DFT results

Calculations on HfTi₂N₃ [Cmcm] with r2SCAN yield a computed band gap of 0.00 eV. With DD-r2SCANH with spin-orbit coupling, we obtain for CsRbCuAs [Pmn21] a computed band gap of 1.33 eV.